Calculated properties

- Li6CaCeN4 in P2/m: r²SCAN net magnetization 0.00 μB per atom
- Pt3In7 in Im-3m: PBE theoretical density 10.40 g/cc, formation energy ΔEcp relative to the most competing phases 2 meV per atom, atomization energy per atom 3.70 eV/atom, DOS(EF) 0.22 per eV per atom
- Mg2Au3PaO6 in C2/m, gap: HSE06, wavelength: 589, thickness: 500: r2SCAN with independent particles and HSE06's gap, where absorption reaches 1 per μm photon energy at α = 1 × 10⁴ cm⁻¹ 2.99 eV
- Tl2Hg7Te10 in P-4m2: PBE ΔHf -0.13 eV/atom
- YPt2Pb(10-11) in P63/mmc: r2SCAN+rVV10 workfunction 3.36 eV
- CaMgSiS4 in Pnma: r²SCAN average volume per atom 22.6 Å^3/atom
- H|Si2|CH3 at −3% strain with 12×10¹² holes per cm²: Quantum ESPRESSO (PBE, charged gate) gate voltage -0.835 V, capacitance-equivalent oxide thickness 1.71 nm
- B19 Mg0.5Cd0.5: PBE net magnetization 0.00 μB per atom
- Sr2La7In3N3(001) in Cmmm: PBE surface energy γ 0.75 J m⁻²
- LaCuO2 in P63/mmc: r²SCAN ΔHf -2.50 eV/atom
- calcium metavanadate in C2/m: DD-r2SCANH computed Eg 5.70 eV
- C in the Si(001) surface at a strain of −1% and P chemical potential Δμ = −0.22 eV: our DFT code (r2SCAN) E_surf 0.925 J m⁻², potential for clearing -0.748 eV, average surface stress σs 2.99 N/m, distance to the nearest phase transition 0.45 eV
- Li3Sc(BO3)2 in P21/c: NEVPT2 Cr³⁺ ⁴T2 band energy 1.97 eV, position of the Cr³⁺ ⁴T_1(⁴F) absorption band 2.97 eV
- NbN on nitride planes Al·Al·Al·Al·Ga·Al on GaN at +0% strain, In in channel plane 2: our DFT code (LDA) (remark: planes in order from the GaN) sheet electron density 5.44 10¹²/cm², smallest buckling of any nitride plane 0.54 angstrom, electron gas depth 3.57 angstrom, energy difference between subbands 0.804 eV
- CsPt in R-3m: optB86b-vdW average volume per atom 34.9 Å^3/atom
- C15 NaPt2(111): r²SCAN surface energy γ 1.27 J m⁻²